DFT results

At the r²SCAN and r²SCAN+rVV10 level, defect chalcopyrite cadmium indium telluride (space group I-4, no. 82) (remark: signs depend on the cell's orientation) shows an ionic Pockels coefficient r41 of -0.79 pm/V, an ionic Pockels coefficient r63 of -0.48 pm/V, an ionic Pockels coefficient r51 of 0.32 pm/V and an ionic Pockels coefficient r13 of 0.15 pm/V.
At the r²SCAN and r²SCAN+rVV10 level, hexagonal gallium(II) sulfide (GaS) (space group P-6m2, no. 187) (remark: signs depend on the cell's orientation) shows an ionic Pockels coefficient r22 of -0.02 pm/V.
According to r2SCAN, fresnoite (TiBa2Si2O8) (remark: signs depend on the cell's orientation) has an ionic Pockels coefficient r51 of 3.43 pm/V, an ionic Pockels coefficient r13 of 1.58 pm/V and an ionic Pockels coefficient r33 of -0.12 pm/V.
According to r²SCAN and r²SCAN+rVV10, Ag3TaSe3S (space group R3m) (remark: signs depend on the cell's orientation) has an ionic Pockels coefficient r22 of 0.20 pm/V, an ionic Pockels coefficient r33 of -0.28 pm/V, an ionic Pockels coefficient r13 of 0.21 pm/V and an ionic Pockels coefficient r51 of 0.02 pm/V.
According to r2SCAN, austinite calcium zinc arsenate hydroxide (remark: signs depend on the cell's orientation) has an ionic Pockels coefficient r41 of -0.06 pm/V, an ionic Pockels coefficient r52 of -0.08 pm/V and an ionic Pockels coefficient r63 of -0.10 pm/V.
At the r2SCAN level, monoclinic LuYO4 (space group Cm, no. 8) (remark: signs depend on the cell's orientation) shows an ionic Pockels coefficient r33 of -0.43 pm/V, an ionic Pockels coefficient r11 of 0.05 pm/V, an ionic Pockels coefficient r13 of -0.07 pm/V, an ionic Pockels coefficient r53 of 0.16 pm/V, an ionic Pockels coefficient r42 of 0.22 pm/V and an ionic Pockels coefficient r21 of 0.12 pm/V.
According to r²SCAN and r²SCAN+rVV10, orthorhombic InYTe3 (space group Ama2, no. 40) (remark: signs depend on the cell's orientation) has an ionic Pockels coefficient r33 of 2.06 pm/V, an ionic Pockels coefficient r23 of -1.86 pm/V, an ionic Pockels coefficient r51 of -0.70 pm/V, an ionic Pockels coefficient r13 of 0.04 pm/V and an ionic Pockels coefficient r42 of -0.45 pm/V.
At the r²SCAN and r²SCAN+rVV10 level, WMo2Se4S2 (space group P3m1) (remark: signs depend on the cell's orientation) shows an ionic Pockels coefficient r33 of 0.00 pm/V, an ionic Pockels coefficient r22 of 0.01 pm/V, an ionic Pockels coefficient r51 of 0.04 pm/V and an ionic Pockels coefficient r13 of 0.00 pm/V.
According to r²SCAN and r²SCAN+U, tetragonal CoYSrO4 (space group I4mm, no. 107) (remark: signs depend on the cell's orientation) has an ionic Pockels coefficient r13 of 4.70 pm/V, an ionic Pockels coefficient r51 of 1.91 pm/V and an ionic Pockels coefficient r33 of -0.86 pm/V.
According to r²SCAN and r²SCAN+rVV10, tetragonal ordered Mg0.4Cd0.6Te0.2S0.8 (space group I-4m2, no. 119) (remark: signs depend on the cell's orientation) has an ionic Pockels coefficient r13 of 0.51 pm/V and an ionic Pockels coefficient r51 of 0.23 pm/V.
According to r²SCAN and r²SCAN+rVV10, monoclinic Se2O2F2 (space group C2, no. 5) (remark: signs depend on the cell's orientation) has an ionic Pockels coefficient r12 of 15.6 pm/V, an ionic Pockels coefficient r22 of 11.2 pm/V, an ionic Pockels coefficient r61 of 5.91 pm/V, an ionic Pockels coefficient r32 of -5.46 pm/V, an ionic Pockels coefficient r52 of -3.57 pm/V and an ionic Pockels coefficient r63 of -3.07 pm/V.
At the r2SCAN level, hexagonal NdP3O9·3H2O (space group P-6, no. 174) (remark: signs depend on the cell's orientation) shows an ionic Pockels coefficient r22 of 0.62 pm/V and an ionic Pockels coefficient r11 of 0.35 pm/V.
At the r2SCAN level, stillwellite-type strontium borophosphate (remark: signs depend on the cell's orientation) shows an ionic Pockels coefficient r41 of -0.28 pm/V and an ionic Pockels coefficient r11 of 0.19 pm/V.
At the r2SCAN level, orthorhombic Y3La5O12 (space group I212121, no. 24) (remark: signs depend on the cell's orientation) shows an ionic Pockels coefficient r41 of 0.31 pm/V, an ionic Pockels coefficient r52 of 0.21 pm/V and an ionic Pockels coefficient r63 of 0.10 pm/V.
At the r²SCAN and r²SCAN+rVV10 level, BaV2F12 (space group C2) (remark: signs depend on the cell's orientation) shows an ionic Pockels coefficient r22 of -3.09 pm/V, an ionic Pockels coefficient r12 of 1.82 pm/V, an ionic Pockels coefficient r61 of 1.43 pm/V, an ionic Pockels coefficient r52 of 0.60 pm/V, an ionic Pockels coefficient r41 of 0.39 pm/V and an ionic Pockels coefficient r63 of -0.05 pm/V.
According to r2SCAN, CeHf3O8 (space group P1) (remark: signs depend on the cell's orientation) has an ionic Pockels coefficient r32 of -5.58 pm/V, an ionic Pockels coefficient r22 of 4.00 pm/V, an ionic Pockels coefficient r12 of -3.00 pm/V, an ionic Pockels coefficient r11 of -1.95 pm/V, an ionic Pockels coefficient r33 of 2.39 pm/V and an ionic Pockels coefficient r43 of -1.52 pm/V.
At the r2SCAN level, monoclinic Mg2Si5N8 (space group Cc, no. 9) (remark: signs depend on the cell's orientation) shows an ionic Pockels coefficient r53 of -0.04 pm/V, an ionic Pockels coefficient r33 of 0.02 pm/V, an ionic Pockels coefficient r11 of 0.15 pm/V, an ionic Pockels coefficient r21 of 0.13 pm/V, an ionic Pockels coefficient r13 of -0.06 pm/V and an ionic Pockels coefficient r51 of -0.05 pm/V.
According to r2SCAN, Ca3P4 (space group Fdd2) (remark: signs depend on the cell's orientation) has an ionic Pockels coefficient r51 of -1.24 pm/V, an ionic Pockels coefficient r33 of -1.74 pm/V, an ionic Pockels coefficient r13 of -0.79 pm/V, an ionic Pockels coefficient r23 of -0.24 pm/V and an ionic Pockels coefficient r42 of -1.24 pm/V.
At the r²SCAN and r²SCAN+rVV10 level, 6H-cadmium iodide (space group P3m1, no. 156) (remark: signs depend on the cell's orientation) shows an ionic Pockels coefficient r51 of 0.11 pm/V, an ionic Pockels coefficient r33 of 0.10 pm/V, an ionic Pockels coefficient r13 of 0.03 pm/V and an ionic Pockels coefficient r22 of 0.06 pm/V.
At the r2SCAN level, BaCu2GeS4 (space group P3121) (remark: signs depend on the cell's orientation) shows an ionic Pockels coefficient r11 of -0.74 pm/V and an ionic Pockels coefficient r41 of -0.25 pm/V.
According to r2SCAN, orthorhombic GaInSr2O5 (space group Cmc21, no. 36) (remark: signs depend on the cell's orientation) has an ionic Pockels coefficient r23 of 0.94 pm/V, an ionic Pockels coefficient r33 of -0.91 pm/V, an ionic Pockels coefficient r42 of 0.32 pm/V, an ionic Pockels coefficient r51 of -0.42 pm/V and an ionic Pockels coefficient r13 of -0.24 pm/V.
At the r²SCAN and r²SCAN+rVV10 level, WOF4 (space group I4) (remark: signs depend on the cell's orientation) shows an ionic Pockels coefficient r33 of 6.74 pm/V, an ionic Pockels coefficient r13 of 0.90 pm/V, an ionic Pockels coefficient r51 of -0.03 pm/V and an ionic Pockels coefficient r41 of 0.03 pm/V.
At the r²SCAN and r²SCAN+rVV10 level, BiTeI (space group P3m1) (remark: signs depend on the cell's orientation) shows an ionic Pockels coefficient r51 of 6.49 pm/V, an ionic Pockels coefficient r33 of -5.79 pm/V, an ionic Pockels coefficient r22 of 4.53 pm/V and an ionic Pockels coefficient r13 of -0.87 pm/V.
At the r²SCAN and r²SCAN+rVV10 level, orthorhombic potassium triselenide (K2Se3) (space group Cmc21, no. 36) (remark: signs depend on the cell's orientation) shows an ionic Pockels coefficient r33 of 5.87 pm/V, an ionic Pockels coefficient r51 of 5.18 pm/V, an ionic Pockels coefficient r13 of 5.26 pm/V, an ionic Pockels coefficient r23 of 0.64 pm/V and an ionic Pockels coefficient r42 of 1.34 pm/V.
At the r²SCAN and r²SCAN+rVV10 level, defect chalcopyrite magnesium gallium selenide (remark: signs depend on the cell's orientation) shows an ionic Pockels coefficient r41 of -0.26 pm/V, an ionic Pockels coefficient r63 of 0.17 pm/V, an ionic Pockels coefficient r13 of 0.11 pm/V and an ionic Pockels coefficient r51 of -0.09 pm/V.
At the r2SCAN level, monoclinic Ba2NbO9P2F (space group P21, no. 4) (remark: signs depend on the cell's orientation) shows an ionic Pockels coefficient r22 of -1.10 pm/V, an ionic Pockels coefficient r12 of 0.65 pm/V, an ionic Pockels coefficient r43 of -0.65 pm/V, an ionic Pockels coefficient r32 of -0.17 pm/V, an ionic Pockels coefficient r61 of 0.03 pm/V and an ionic Pockels coefficient r63 of -0.16 pm/V.
According to r2SCAN, rhombohedral magnesium orthotellurate (Mg3TeO6) (space group R3, no. 146) (remark: signs depend on the cell's orientation) has an ionic Pockels coefficient r33 of 0.18 pm/V, an ionic Pockels coefficient r13 of -0.60 pm/V, an ionic Pockels coefficient r11 of 0.07 pm/V, an ionic Pockels coefficient r22 of 0.07 pm/V, an ionic Pockels coefficient r41 of -0.14 pm/V and an ionic Pockels coefficient r51 of 0.09 pm/V.
According to r2SCAN, tetragonal Li8N2Te (space group I41md, no. 109) (remark: signs depend on the cell's orientation) has an ionic Pockels coefficient r13 of 0.32 pm/V, an ionic Pockels coefficient r33 of 0.40 pm/V and an ionic Pockels coefficient r51 of -0.05 pm/V.
According to r²SCAN and r²SCAN+rVV10, tetragonal lithium yttrium borohydride (LiY(BH4)4) (space group P-42m, no. 111) (remark: signs depend on the cell's orientation) has an ionic Pockels coefficient r41 of -1.10 pm/V and an ionic Pockels coefficient r63 of -0.34 pm/V.
According to r2SCAN, rhombohedral sodium cyanate (NaOCN) (space group R3m, no. 160) (remark: signs depend on the cell's orientation) has an ionic Pockels coefficient r33 of 0.32 pm/V, an ionic Pockels coefficient r51 of 0.52 pm/V, an ionic Pockels coefficient r22 of 0.18 pm/V and an ionic Pockels coefficient r13 of 0.19 pm/V.
According to r²SCAN and r²SCAN+rVV10, triclinic SnPF7 (space group P1, no. 1) (remark: signs depend on the cell's orientation) has an ionic Pockels coefficient r11 of -5.82 pm/V, an ionic Pockels coefficient r31 of 3.78 pm/V, an ionic Pockels coefficient r13 of 1.04 pm/V, an ionic Pockels coefficient r53 of 0.81 pm/V, an ionic Pockels coefficient r51 of 0.82 pm/V and an ionic Pockels coefficient r33 of -0.69 pm/V.
According to r2SCAN, NaHg2O2I (space group P6222) (remark: signs depend on the cell's orientation) has an ionic Pockels coefficient r41 of -0.02 pm/V.